Simulation summary

BLYP gives hexagonal HgBiO$_2$ (P6$_3$/mmc, #194) an electronic DOS in a window of about ±0.2 eV centered on the Fermi energy of 0.490 states/eV per atom.
GGA-PBE gives CaF2-type CoSi$_2$ an electronic DOS in a window of about ±0.2 eV centered on the Fermi energy of 0.354 states/eV per atom and a mean magnitude of the group velocity on the Fermi surface of 7.290 10⁵ m/s.
GGA-PBE predicts that monoclinic PdNi$_3$GeSi$_3$ (Pm, #6) (at a pressure of 16 GPa) has an electronic DOS in a window of about ±0.2 eV centered on the Fermi energy of 0.295 states/eV per atom.
PW91 gives a sheet of NbTe2 an electronic DOS in a window of about ±0.2 eV centered on the Fermi energy of 0.774 states/eV per atom.
GGA-PBE gives cubic PdSe (F$\bar{4}$3m, #216) an electronic DOS in a window of about ±0.2 eV centered on the Fermi energy of 0.886 states/eV per atom and a mean magnitude of the group velocity on the Fermi surface of 6.329 10⁵ m/s.
GGA-PBE predicts that tetragonal PtNiCuAl (P4mm, #99) has an electronic DOS in a window of about ±0.2 eV centered on the Fermi energy of 0.492 states/eV per atom and a mean magnitude of the group velocity on the Fermi surface of 4.494 10⁵ m/s.
GGA-PBEsol predicts that rhombohedral Fe$_2$Co$_4$InSi (R$\bar{3}$m, #166) has an electronic DOS in a window of about ±0.2 eV centered on the Fermi energy of 0.661 states/eV per atom, a DOS spin polarization near E$_F$ of -37.34 % and a maximum site-projected spin moment of 2.758 Bohr magnetons.
AM05 gives tetragonal HfNb$_3$ (P4/mmm, #123) an electronic DOS in a window of about ±0.2 eV centered on the Fermi energy of 1.483 states/eV per atom and a mean magnitude of the group velocity on the Fermi surface of 4.263 10⁵ m/s.